DFT results

Compound & Space group & System & Theory & Remark & Result \\
\hline
L12 VPd3 & - & (111) plane strained biaxially by +2.4%, remaining dimensions unchanged & MEAM (force field) & not the ground state; without LO-TO splitting & highest zone-center phonon frequency 234 cm-1 \\
Fr2MoOI5 & No. 107 & under uniaxial strain of -3% in the [110] direction & PBEsol & not the ground state & net magnetic moment 0.11 μB/atom \\
BaSrInAsO6 & No. 216 & - & PBEsol & - & bulk modulus 153 GPa \\
LuAgO & P4/nmm & - & HISS & - & elastic constant C33 113.5 GPa; elastic constant C44 12.13 GPa; Poisson's ratio (Hill average) 0.327; longitudinal speed of sound in a polycrystal 3.517 km/s; transverse speed of sound in a polycrystal 1.782 km/s; elastic Debye temperature 227.6 K \\
ScPdIn2 & No. 123 & - & r2SCAN & - & resistivity from phonons at 300 K (in the basal plane) 27.16 μΩ cm; resistivity from phonons at 300 K (along c) 19.81 μΩ cm; electron-phonon coupling constant λ 0.329; electrons' mean free path at 300 K 5.328 nm \\
BaMgH2O2At2 & No. 8 & - & HSE06 & - & lowest optical phonon at the zone centre (negative if imaginary) 31.23 cm⁻¹ \\
Ta4Nb3 & P6/mmm & - & TM & - & volume 18.3 Å³/atom \\
ScHOSe & No. 11 & same cell size and shape as YHOSe & r2SCAN & - & theoretical smallest direct gap 2.170 eV \\
Sr4BrCl3I4 & P1 & - & HSE06 & - & theoretical band gap 5.18 eV \\
TiRu5Si4 & No. 123 & - & optB88-vdW & - & density of states within about 0.2 eV of the Fermi level 0.282 states/eV per atom \\
TiNiCuAl & F-43m & - & HSE06 & - & density of states within about 0.2 eV of the Fermi level 0.324 states/eV per atom; mean Fermi velocity 4.343 10⁵ m/s; shear modulus (Hill average) 71.59 GPa; Young's modulus (Hill average) 186.9 GPa; elastic constant C11 211.8 GPa; elastic constant C12 134.5 GPa \\
BaZrSi2O7 & No. 5 & - & MACE-MPA-0 (machine-learned potential) & - & bulk modulus 131 GPa \\
Rb2NbSeCl5 & No. 107 & under 6 GPa pressure & HSE06 & - & theoretical band gap 2.23 eV \\
Sr4TeSe3 & No. 47 & - & r2SCAN & - & static dielectric constant 11.1 \\
Hf3IrAl3Si2 & No. 189 & - & r2SCAN & - & resistivity from phonons at 300 K (in the basal plane) 109.6 μΩ cm; resistivity from phonons at 300 K (along c) 211.2 μΩ cm; electron-phonon coupling constant λ 1.177; electrons' mean free path at 300 K 2.328 nm \\
BaPtIrGe2 & No. 119 & - & r2SCAN & - & formation energy -0.72 eV/atom \\
Li5AuCu4 & No. 65 & - & HISS & - & theoretical band gap 0.00 eV \\
VRuP & F-43m & on the lattice of VRuAs & r2SCAN & - & mean distance to the nearest neighbour 2.490 Å; mean distance from the P site to its 4 nearest neighbours 2.490 Å \\
La5YSc2O12 & No. 1 & - & PBEsol & doubtful & hole mass (harmonic mean over directions) 2.119 m_e \\
Ca2HgPb & No. 225 & same cell size and shape as Ca2HgGe & PBEsol & - & lowest optical phonon at the zone centre (negative if imaginary) 66.47 cm⁻¹ \\
Sn3S2Se & No. 71 & - & MS1 & - & formation energy -0.32 eV/atom \\
VTaP2 & No. 164 & same cell size and shape as VWP2 & r2SCAN & - & density of states within about 0.2 eV of the Fermi level 0.470 states/eV per atom; Drude plasma energy (mean over directions) 3.454 eV; Drude plasma energy (in the basal plane) 3.545 eV; resistivity times mean free path, ρλ (mean over directions) 15.72 10⁻¹⁶ Ω m²; resistivity times mean free path, ρλ (in the basal plane) 14.86 10⁻¹⁶ Ω m²; resistivity times mean free path, ρλ (along c) 17.77 10⁻¹⁶ Ω m² \\
Ba2Cu & I4/mmm & - & MACE-MPA-0 (machine-learned potential) & - & lowest optical phonon at the zone centre (negative if imaginary) 41.64 cm⁻¹ \\
BaMgBiF & P4/nmm & - & WC & - & volume 26.2 Å³/atom \\
Sr3CaSO3 & No. 221 & - & PBEsol & - & bulk modulus 76 GPa \\
BeZnSi2P4 & No. 82 & - & r2SCAN & - & hole mass (harmonic mean over directions) 0.318 m_e \\
SrYGa & No. 129 & - & PBEsol & without LO-TO splitting & highest zone-center phonon frequency 166 cm-1 \\
BaZrWO6 & P312 & - & PBEsol & - & volume 15.6 Å³/atom \\
Rb5HBr3F & Cm & on the lattice of Cs5HBr3F & RS-DDH & - & theoretical band gap 5.75 eV \\
Ta2W2Mo & I4mm & - & optB86b-vdW & - & density of states within about 0.2 eV of the Fermi level 0.510 states/eV per atom \\
Rb2PdF6 & No. 164 & - & HSE06 & - & bulk modulus 21 GPa \\
VTaGe4 & No. 12 & under 5 GPa pressure & PET-MAD-S 1.6 (machine-learned potential) & - & volume 14.7 Å³/atom \\